Simulation summary

Compound, Space group, Theory, Remark, Result
InNb2O6, No. 12, "r2SCAN, for the best-conducting or the mean polarisation", above a zero of ε1 at 0.40 eV that is too damped to count, energy of the lowest plasmon for the best-conducting or the mean polarisation 1.69 eV
Ti3SnO8, No. 10, HSE06, without LO-TO splitting, highest zone-center phonon 816 cm⁻¹
GaAlN2, No. 156, "a calculation of effective masses (r2SCAN on HSE06's structure, without spin-orbit coupling)", -, "density-of-states mass of the electrons 0.25 mₑ; density-of-states mass of the holes 2.80 mₑ; mean hole mass 1.68 mₑ; electrons' least distance to the next band, among the states near their edge 2.75 eV; electron mass in the lightest direction 0.25 mₑ; electron mass in the heaviest direction 0.26 mₑ"
CuC3N3H5SBr, P21/c, r2SCAN+rVV10, -, density 2.51 g/cm³; energy above competing phases 227 meV/atom; cohesive energy 4.25 eV/atom